Pt2Si (P-62m) by HSE06 + SOC -> undoped Seebeck coefficient at room temperature in the density-of-states scattering model 2 uV/K, undoped Seebeck coefficient at 600 K in the density-of-states scattering model 1 uV/K, undoped Seebeck coefficient at 900 K in the density-of-states scattering model -4 uV/K